According to vdW-DF-cx, Cu3Sb (I4/mmm) has an electronic DOS in a window of about ±0.2 eV centered on the Fermi energy of 0.356 states/eV per atom and an average vF of 8.794 10⁵ m/s.
According to N12, cubic Cl₆SiTl₂ (Fm3̄m, No. 225) (remark: without LO-TO splitting) has a highest-frequency Γ mode without LO–TO splitting of 410 cm^-1.
At the DD-PBE0 level, hexagonal CsRbSc₂Se₄ (P6̄m2, No. 187) shows a computed bandgap energy of 2.47 eV.
According to vdW-DF2, tetragonal AlNiSc₂ (P4/mmm, No. 123) has a wavenumber of the lowest-lying optical phonon at the Brillouin zone centre (negative if imaginary) of 117.7 cm^-1.